First-principles data

At the PBEsol+D3 level, CaSb2S4 (R-3m, No. 166) shows a formation energy from the elements of -0.9 eV/atom.
According to PET-MAD-S 1.6 (machine-learned potential), La4Te2Se2HF3 (Cm, No. 8) has a formation energy from the elements of -2.8 eV/atom.
At the PBEsol level, Cd3Be2SSe4 (R3m, No. 160) shows a formation energy from the elements of -0.6 eV/atom.
At the HSE06 level, Pt6InSi (P4/mmm, No. 123) shows a formation energy from the elements of -0.5 eV/atom.
At the LDA level, Al5SbAs4 (Immm, No. 71) (remark: doubtful: it includes the strain energy of another functional's geometry) shows a formation energy from the elements of -0.2 eV/atom.
According to HSE06, NiCo5 (P2/m, No. 10) has a formation energy from the elements of -0.2 eV/atom.
At the r2SCAN level, ZrPd5 (Cmmm, No. 65) shows a formation energy from the elements of -0.6 eV/atom.
According to PBEsol, Ba4Zn (I4/mmm, No. 139) has a formation energy from the elements of 0.0 eV/atom.